Simulation summary

Sc2Ti2Fe2P3 in No. 38 / DFT-r2SCAN / transport spin polarization for the optimal current direction: 0.0 % / maximum altermagnetic splitting ΔE_max: 0.00 eV / mean altermagnetic band splitting: 0.000 eV / energy of the lowest non-altermagnetic order relative to the lowest altermagnetic order: -4.5 meV per magnetic atom
K2BeP2 in No. 36 / r2SCAN+rVV10 / V/N: 23 Å³/atom
Cs2Cu4ClF11 in Pnn2 / a study of an altermagnet's splitting in HSE06 (with r2SCAN's k-mesh correction) (remark: from a coarse k-mesh) / mean altermagnetic spin-splitting energy calculated with the HSE06 hybrid functional: 0.015 eV
CsFeOSe in No. 76 / DFT-r2SCAN / V/N: 26 Å³/atom